DFT results

- silicon [Fd3̄m], ordered substitutional alloy with Sn occupying 1/32 of the Si sites, charge-neutral Si₃₁Sn cell with I4̄3m symmetry, sheared on the (111) plane in the [112̄] direction, remaining stresses relaxed to zero: r²SCAN Cauchy shear stress at 42% shear strain 8.28 GPa
- lanthana [P3̄m1], A-type structure, in shear on (0001) along [-12-10], other stresses relaxed: PBEsol (remark: the indices depend on the axes' setting, which may be turned 180° about c from the usual one) Cauchy shear stress at 1.4% shear strain 0.63 GPa, Cauchy shear stress at 3.5% shear strain 1.51 GPa, Cauchy shear stress at 7% shear strain 2.90 GPa, Cauchy shear stress at 10.5% shear strain 4.07 GPa, Cauchy shear stress at 14% shear strain 4.74 GPa, Cauchy shear stress at 17.5% shear strain 5.00 GPa
- aluminum nitride [P6₃mc], ordered substitutional alloy with Sn occupying 1/8 of the Al sites, WZ structure, P3m1 Al₇SnN₈ cell, charge state q = 0, (101̄0)[1̄21̄0] shear loading, other σ_ij = 0: RPBE Cauchy shear stress at 1.4% shear strain 0.93 GPa, Cauchy shear stress at 3.5% shear strain 2.75 GPa, Cauchy shear stress at 7% shear strain 5.96 GPa, Cauchy shear stress at 10.5% shear strain 8.99 GPa, Cauchy shear stress at 14% shear strain 11.7 GPa, Cauchy shear stress at 17.5% shear strain 13.8 GPa
- InP [F-43m], ordered alloy with Ga on 1 of 4 In sites, neutral In3GaP4 cell of symmetry P-43m, in shear on (111) along [11-2], other stresses relaxed: r²SCAN Cauchy shear stress at 1.4% shear strain 0.43 GPa, Cauchy shear stress at 3.5% shear strain 1.01 GPa, Cauchy shear stress at 7% shear strain 1.90 GPa, Cauchy shear stress at 10.5% shear strain 2.68 GPa, Cauchy shear stress at 14% shear strain 3.31 GPa, Cauchy shear stress at 17.5% shear strain 3.84 GPa
- gallium arsenide [F4̄3m], ordered substitutional alloy with Mg occupying 1/8 of the Ga sites, charge-neutral Ga₇MgAs₈ cell with F4̄3m symmetry, sheared on the (111) plane in the [112̄] direction, remaining stresses relaxed to zero: r²SCAN Cauchy shear stress at 1.4% shear strain 0.34 GPa, Cauchy shear stress at 3.5% shear strain 0.85 GPa, Cauchy shear stress at 7% shear strain 1.67 GPa, Cauchy shear stress at 10.5% shear strain 2.45 GPa, Cauchy shear stress at 14% shear strain 3.14 GPa, Cauchy shear stress at 17.5% shear strain 3.73 GPa
- carbon [Fd3̄m], pure shear stress on the (110) plane in the [11̄0] direction: RPBE Cauchy shear stress at 42% shear strain 126.7 GPa, Cauchy shear stress at 45.5% shear strain 122.7 GPa
- copper [Fm3̄m], pure shear stress on the (001) plane in the [100] direction: r²SCAN Cauchy shear stress at 1.4% shear strain 1.28 GPa, Cauchy shear stress at 3.5% shear strain 3.12 GPa, Cauchy shear stress at 7% shear strain 5.64 GPa, Cauchy shear stress at 8.8% shear strain 6.46 GPa, Cauchy shear stress at 10.5% shear strain 6.96 GPa, Cauchy shear stress at 11.2% shear strain 7.04 GPa
- gold [Fm3̄m], pure shear stress on the (111) plane in the [112̄] direction: RPBE (remark: so low a stress is rough, and there may be a later peak) Cauchy shear stress at 17.5% shear strain 0.36 GPa
- gallium nitride [P6₃mc], ordered substitutional alloy with In occupying 1/6 of the Ga sites, WZ structure, P31m Ga₅InN₆ cell, charge state q = 0, (101̄0)[1̄21̄0] shear loading, other σ_ij = 0: RPBE Cauchy shear stress at 1.4% shear strain 1.26 GPa, Cauchy shear stress at 3.5% shear strain 3.14 GPa, Cauchy shear stress at 7% shear strain 6.15 GPa, Cauchy shear stress at 10.5% shear strain 8.92 GPa, Cauchy shear stress at 14% shear strain 11.4 GPa, Cauchy shear stress at 17.5% shear strain 13.3 GPa
- zirconium diboride [P6/mmm], AlB₂ structure, sheared on the (112̄2) plane in the [1̄1̄23] direction, all other stresses zero: PBEsol Cauchy shear stress at 1.4% shear strain 2.65 GPa, Cauchy shear stress at 3.5% shear strain 6.62 GPa, Cauchy shear stress at 7% shear strain 13.2 GPa, Cauchy shear stress at 10.5% shear strain 19.6 GPa, Cauchy shear stress at 14% shear strain 25.6 GPa, Cauchy shear stress at 17.5% shear strain 30.9 GPa
- iridium [Fm3̄m], pure shear stress on the (111) plane in the [11̄0] direction: PBEsol (remark: past the first instability in r2SCAN) Cauchy shear stress at 12.2% shear strain 21.9 GPa, Cauchy shear stress at 14% shear strain 23.0 GPa, Cauchy shear stress at 14.9% shear strain 23.1 GPa, Cauchy shear stress at 15.8% shear strain 23.0 GPa, Cauchy shear stress at 17.5% shear strain 21.9 GPa
- ruthenium aluminide [Pm3̄m], pure shear stress on the (123) plane in the [1̄1̄1] direction: RPBE Cauchy shear stress at 1.4% shear strain 1.24 GPa, Cauchy shear stress at 3.5% shear strain 3.06 GPa, Cauchy shear stress at 7% shear strain 5.99 GPa, Cauchy shear stress at 10.5% shear strain 8.72 GPa, Cauchy shear stress at 14% shear strain 11.1 GPa, Cauchy shear stress at 17.5% shear strain 13.1 GPa
- SiO2 [P3121], α-quartz structure, in shear on (10-11) along [-12-10], other stresses relaxed: PBEsol (remark: the indices depend on the axes' setting, which may be turned 180° about c from the usual one) Cauchy shear stress at 38.5% shear strain 17.2 GPa, Cauchy shear stress at 42% shear strain 16.4 GPa
- aluminum [Fm3̄m], pure shear stress on the (001) plane in the [110] direction: r²SCAN Cauchy shear stress at 1.4% shear strain 0.67 GPa, Cauchy shear stress at 3.5% shear strain 1.65 GPa, Cauchy shear stress at 7% shear strain 3.23 GPa, Cauchy shear stress at 10.5% shear strain 4.69 GPa, Cauchy shear stress at 14% shear strain 5.78 GPa, Cauchy shear stress at 17.5% shear strain 6.57 GPa
- germanium [Fd3̄m], ordered substitutional alloy with Si occupying 1/2 of the Ge sites, charge-neutral GeSi cell with F4̄3m symmetry, sheared on the (111) plane in the [112̄] direction, remaining stresses relaxed to zero: r²SCAN Cauchy shear stress at 21% shear strain 7.34 GPa, Cauchy shear stress at 24.5% shear strain 7.61 GPa, Cauchy shear stress at 28% shear strain 7.79 GPa, Cauchy shear stress at 31.5% shear strain 8.02 GPa, Cauchy shear stress at 35% shear strain 7.93 GPa, Cauchy shear stress at 38.5% shear strain 7.61 GPa
- tantalum [Im3̄m], (112)[1̄1̄1] shear at a constant hydrostatic pressure of 8 GPa, other stress components relaxed, stress and strain relative to the hydrostatic state: RPBE Cauchy shear stress at 1.4% shear strain 0.86 GPa, Cauchy shear stress at 3.5% shear strain 2.12 GPa, Cauchy shear stress at 7% shear strain 4.05 GPa, Cauchy shear stress at 10.5% shear strain 5.54 GPa, Cauchy shear stress at 14% shear strain 6.31 GPa
- tantalum nitride [P6̄m2], WC structure, sheared on the (112̄2) plane in the [1̄1̄23] direction, all other stresses zero: r²SCAN Cauchy shear stress at 1.4% shear strain 4.22 GPa, Cauchy shear stress at 3.5% shear strain 10.7 GPa, Cauchy shear stress at 7% shear strain 22.0 GPa, Cauchy shear stress at 10.5% shear strain 33.5 GPa, Cauchy shear stress at 14% shear strain 44.8 GPa, Cauchy shear stress at 17.5% shear strain 55.7 GPa
- zinc oxide [P6₃mc], wurtzite, (101̄0)[0001] shear, all other stress components relaxed: RPBE Cauchy shear stress at 1.4% shear strain 0.52 GPa, Cauchy shear stress at 3.5% shear strain 1.30 GPa, Cauchy shear stress at 7% shear strain 2.60 GPa, Cauchy shear stress at 10.5% shear strain 3.90 GPa, Cauchy shear stress at 14% shear strain 5.20 GPa, Cauchy shear stress at 17.5% shear strain 6.48 GPa
- titanium disilicide [Fddd], C54 cell with b < a < c, fully relaxed shear deformation in the (001)[110] slip system: PBEsol Cauchy shear stress at 1.4% shear strain 1.16 GPa, Cauchy shear stress at 3.5% shear strain 2.90 GPa, Cauchy shear stress at 7% shear strain 5.89 GPa, Cauchy shear stress at 10.5% shear strain 8.89 GPa, Cauchy shear stress at 14% shear strain 11.7 GPa, Cauchy shear stress at 17.5% shear strain 14.1 GPa
- cerium dioxide [Fm3̄m], fluorite structure, (001)[110] shear, other stress components relaxed: r²SCAN (remark: past the first instability in r2SCAN) Cauchy shear stress at 24.5% shear strain 10.3 GPa, Cauchy shear stress at 28% shear strain 10.8 GPa, Cauchy shear stress at 29.8% shear strain 10.8 GPa, Cauchy shear stress at 31.5% shear strain 10.8 GPa, Cauchy shear stress at 35% shear strain 10.4 GPa
- nickel [Fm3̄m], pure shear stress on the (110) plane in the [11̄0] direction: r²SCAN Cauchy shear stress at 1.4% shear strain 1.02 GPa, Cauchy shear stress at 3.5% shear strain 2.46 GPa, Cauchy shear stress at 7% shear strain 4.71 GPa, Cauchy shear stress at 10.5% shear strain 6.62 GPa, Cauchy shear stress at 14% shear strain 8.06 GPa, Cauchy shear stress at 17.5% shear strain 8.90 GPa
- titanium [P6₃/mmc], pure shear stress on the (101̄0) plane in the [1̄21̄0] direction: RPBE (remark: in r2SCAN the structure is unstable, or nearly so, even before it's strained; sensitive to the electronic smearing) Cauchy shear stress at 1.4% shear strain 0.63 GPa, Cauchy shear stress at 3.5% shear strain 1.52 GPa, Cauchy shear stress at 7% shear strain 2.79 GPa, Cauchy shear stress at 8.8% shear strain 3.15 GPa, Cauchy shear stress at 10.5% shear strain 3.17 GPa, Cauchy shear stress at 11.4% shear strain 3.12 GPa
- lithium tantalate [R3c], LiNbO₃ structure, sheared on the (011̄2) plane in the [01̄11] direction, all other stresses zero: r²SCAN Cauchy shear stress at 19.2% shear strain 13.5 GPa, Cauchy shear stress at 21% shear strain 9.63 GPa
- aluminum oxide [R3̄c], corundum-type, under pure shear stress along [01̄11] on (011̄2): RPBE Cauchy shear stress at 15.8% shear strain 23.1 GPa, Cauchy shear stress at 16.6% shear strain 22.8 GPa, Cauchy shear stress at 17.5% shear strain 14.8 GPa